Task: estimate the harmonic transition-state theory on r2SCAN+rVV10//rev-vdW-DF2 result for SiCl3 transfer from adsorbed cyclo[C(CH2CH3)(SiCl3)CHCHCHCH] to the Si-terminated IrSi(011) surface (axes b < a < c) to leave adsorbed EtCp (remark: the same calculation in rev-vdW-DF2 missed its lab check on barriers; only an estimate, as no saddle converged).
Answer: log10 of the forward rate constant in s⁻¹ at 200 °C -8.0, log10 of the forward rate constant in s⁻¹ at 300 °C -4.0, log10 of the forward rate constant in s⁻¹ at 400 °C -1.1, log10 of the reverse reaction rate per site in s⁻¹ at unit coverages and 300 °C -14.5 and log10 of the reactive uptake coefficient per gas-surface collision at T = 300 °C -4.7